FeMgP4O12 in #15; r2SCAN+U; maximum on-site magnetic moment 3.46 μ_B; μ0M 0.00 T; FM stabilisation energy against the most favourable competing order -2 meV per magnetic atom
PbMgCa in #62, (112) face; r²SCAN; WF 3.7 eV
Mn2Fe3Al4 in P-3m1; r²SCAN; calculated density 5.44 g/cc; decomposition energy ΔEd (compound minus competing phases) 50 meV atom⁻¹; cohesive energy (E_coh) 4.10 eV per atom; density of states at the Fermi level 0.50 per eV per atom
AlZn2O2N in #36, Cr_Al; the study of a defect (r2SCAN, against HSE06's band edges); defect formation energy at mid-gap under the most favorable growth conditions 0.37 eV